According to r²SCAN+rVV10, AgInSiSe4 (I-4) has a rigidity modulus of 19 GPa and an elastic modulus (E) of 49 GPa.

At the DFT-r2SCAN level, BaCdTl3 (I4mm) shows a rigidity modulus of 11 GPa and an elastic modulus (E) of 29 GPa.

According to r²SCAN+rVV10, Hg6Tl (P4/mmm) has a rigidity modulus of 4 GPa and an elastic modulus (E) of 11 GPa.

At the DFT-r2SCAN level, MoSi2-type Au2Al shows a rigidity modulus of 30 GPa and an elastic modulus (E) of 85 GPa.

At the r²SCAN+rVV10 level, CsNa5As2 (P3m1) shows a rigidity modulus of 9 GPa and an elastic modulus (E) of 23 GPa.

At the r²SCAN+U level, RaMo(AsO4)2 (C2/m) shows a rigidity modulus of 32 GPa and an elastic modulus (E) of 81 GPa.

According to DFT-PBEsol, Ti3Ge2 (P4/mbm) has a rigidity modulus of 97 GPa and an elastic modulus (E) of 238 GPa.

According to DFT-r2SCAN, TaPd4Au4 (I4/mmm) has a rigidity modulus of 53 GPa and an elastic modulus (E) of 144 GPa.

According to DFT-r2SCAN, Zr2ZnGa2 (P4/mbm) has a rigidity modulus of 69 GPa and an elastic modulus (E) of 174 GPa.

At the DFT-r2SCAN level, Y11Al20WO48 (F222) shows a rigidity modulus of 112 GPa and an elastic modulus (E) of 281 GPa.

At the DFT-r2SCAN level, KSrCeBiO6 (P-1) shows a rigidity modulus of 59 GPa and an elastic modulus (E) of 151 GPa.

At the DFT-r2SCAN level, ZrMoCr (Imma) shows a rigidity modulus of 55 GPa and an elastic modulus (E) of 147 GPa.